First-principles data

HSE06 on r²SCAN geometries predicts that an O atom (bonded to 2 In, 1 Ga and 1 Zn at 1.87 to 2.36 Å) in amorphous InGaZnO4 (cooled at 3 K/ps) (defect-free, quenched sample 3) (remark: such values missed their lab check; a learned potential made the glass) has an electric quadrupole coupling constant C_Q of the O-17 nucleus of 4.95 MHz.

HSE06 on r²SCAN geometries predicts that an O atom (bonded to 1 In, 1 Ga and 1 Zn; 3.66 Å from the defect) at interstitial H (charge -1; as a hydroxyl; nearest metals Zn at 2.5 Å, Ga at 2.9 Å, In at 2.9 Å, Ga at 2.9 Å and In at 3.0 Å) in amorphous In-Ga-Zn-O (In:Ga:Zn = 3:1:2) (remark: such values missed their lab check; a learned potential made the glass; it may ionize in a larger cell; metals trap two of the electrons, and in HSE06 such forms are almost never as stable as charge +1) has an electric quadrupole coupling constant C_Q of the O-17 nucleus of 5.81 MHz.

HSE06 on r²SCAN geometries gives an O atom (bonded to 3 In and 1 Ga at 1.92 to 2.32 Å) in amorphous In-Ga-Zn-O (In:Ga:Zn = 2:1:1) (sample 2, generated by quenching, no defect introduced) (remark: such values missed their lab check; a learned potential made the glass) an electric quadrupole coupling constant C_Q of the O-17 nucleus of -2.46 MHz.

r²SCAN gives an O atom (bonded to 1 In, 1 Ga and 3 Zn at 2.01 to 2.31 Å) in amorphous In-Ga-Zn-O (In:Ga:Zn = 1:3:2) (sample 3, generated by quenching, no defect introduced) (remark: such values missed their lab check; a learned potential made the glass) an electric quadrupole coupling constant C_Q of the O-17 nucleus of 1.69 MHz and an EFG asymmetry parameter η of 0.55.

r²SCAN gives an O atom (bonded to 2 In and 2 Zn at 1.88 to 2.22 Å) in amorphous In-Ga-Zn oxide (In:Ga:Zn = 5:1:6) (defect-free, quenched sample 4) (remark: such values missed their lab check; a learned potential made the glass) an electric quadrupole coupling constant C_Q of the O-17 nucleus of -2.02 MHz and an EFG asymmetry parameter η of 0.53.

LAK on r²SCAN geometries gives an O atom (bonded to 3 In and 1 Zn; 3.87 Å from the defect) at interstitial H (charge +1; as a hydroxyl; nearest metals Zn at 2.3 Å, Zn at 2.4 Å, Zn at 2.8 Å, In at 2.9 Å and Zn at 2.9 Å) in amorphous In-Ga-Zn oxide (In:Ga:Zn = 4:2:3) (remark: such values missed their lab check; a learned potential made the glass) an electric quadrupole coupling constant C_Q of the O-17 nucleus of -2.39 MHz.